DFT results

Crystal; System; Method; Remark; Result
NH₂/NH-terminated β-Si₃N₄(0001) (6.0 NH₂ nm⁻², 6.0 NH nm⁻²); band of the N-H stretch of weakly hydrogen-bonded NH bonded to two Si (2 modes per cell) at the reacting site before the step N-H* + SiCl4 → N-SiCl3* + HCl, 1.5 nm² cell; r2SCAN+rVV10; such values missed their lab check in r2SCAN+rVV10; "harmonic wavenumber (intensity-weighted mean) 3394 cm-1; harmonic wavenumber with D in place of H 2479 cm-1"
clean (1̄11) surface of monoclinic HfO₂; ordered monolayer of the carboxylic acid C7HF5O2 (R-COOH → RCOO* + H*, R = pentafluorophenyl, H* on a surface anion), 3.44 molecules per nm², 3 per cell; rev-vdW-DF2; this kind of calculation missed its lab check; monolayer thickness (from the uncoated surface's top atom to the molecules', not counting H) 7.1 Å